formula & symmetry & system & functional & result \\
\hline
Al$_5$PdLa & P4/mmm & - & HSE & density of states within about 0.2 eV of the Fermi level 0.326 states/eV per atom \\
Sn$_2$NiCu$_4$Ag & Pmm2 & - & r²SCAN & lattice constant a 4.343 Å; lattice constant b 5.604 Å; lattice constant c 4.803 Å; density 9.348 g/cm³; mean distance to the nearest neighbour 2.609 Å \\
InGaAl8As4P6 & Pm & -0.75% biaxial strain in the (001) plane & HSE & calculated smallest direct gap 2.009 eV; energy relative to the unstrained cell 1.555 meV/atom; mean in-plane stress, positive in tension -1.347 GPa \\
ordered Ca$_{0.2}$Sr$_{0.8}$O & C2/m & - & rigid-ion Morse (force field) & shear modulus (Hill average) 45.09 GPa; Young's modulus (Hill average) 114.4 GPa; Poisson's ratio (Hill average) 0.268; longitudinal speed of sound in a polycrystal 5.447 km/s; transverse speed of sound in a polycrystal 3.065 km/s; elastic Debye temperature 400.6 K \\
InAl3BAs5 & R3m & - & GGA-PBEsol & volume 22 Å³ per atom \\
V$_5$Ge & Cmmm & - & PET-OMat-S (machine-learned potential) & shear modulus (Hill average) 57.06 GPa; Young's modulus (Hill average) 154.5 GPa; Poisson's ratio (Hill average) 0.354; longitudinal speed of sound in a polycrystal 6.147 km/s; transverse speed of sound in a polycrystal 2.921 km/s; elastic Debye temperature 410.4 K \\
WVGe$_4$ & C2/m & - & DFT-LDA & density of states within about 0.2 eV of the Fermi level 0.390 states/eV per atom \\
PtHfMo$_2$Se$_8$ & P2/m & under an applied pressure of 2 GPa & DFT-LDA & density of states within about 0.4 eV of the Fermi level 0.628 states/eV per atom \\